Simulation summary

According to PET-OMat-S (machine-learned potential), the (0001) Cu$_{2}$Ni$_{2}$Co surface [P$\bar{3}$m1, no. 164] (10.2 Å film) has a γ$_{surf}$ of 1.4 J/m^2.
According to DFT (LDA), the (100) surface of Sc2Zn [I4/mmm] (9.8 Å film) (remark: doubtful: it includes the strain energy of another functional's geometry) has a γ$_{surf}$ of 1.5 J/m^2.
At the PET-OMat-S (machine-learned potential) level, the (1 0 0) AlHg$_{2}$AgS$_{4}$ surface [I$\bar{4}$2m, no. 121] (14.4 Å film) shows a γ$_{surf}$ of 0.3 J/m^2.
According to MACE-MPA-0 (machine-learned potential), the (11$\bar{2}$0) AuCr$_{4}$GeC$_{2}$ surface [P$\bar{6}$m2, no. 187] (7.2 Å film) has a γ$_{surf}$ of 1.9 J/m^2.